Simulation summary

The reaction C5H9O2* + H2 → tBuCOOH + H* at a full inhibitor layer of pivalic acid (bound by tBuCOOH → C5H9O2* + ½ H2; 3.9 per nm²) on pristine TiN(100) (1.78 nm² cell) was studied in optB88-vdW//r²SCAN+rVV10 (remark: r2SCAN+rVV10 missed its lab check on layers' densities and losses; a higher saddle may lie on the way; the reference surface relaxed to a lower form), where its energy barrier with respect to the adsorbed state equals 1.94 eV and its transition-state energy relative to the separated reactants equals 1.74 eV.

Within ωB97M-V//r²SCAN+rVV10, the reaction MoO2Br* + H2 → MoHOBr(OH)* on amorphous Al₂O₃ with 7.2 OH nm⁻² after the reaction O-H* + MoO₂Br₂ → O-MoO₂Br* + HBr (1.11 nm² cell) (remark: not checked against measurements; one patch of a glass that a learned potential made; the slab has a lower form) is found to have an energy barrier with respect to the adsorbed state of 1.87 eV, a transition-state energy relative to the separated reactants of 1.74 eV and a ΔE_rxn (separated reactants → adsorbed products) of 0.30 eV.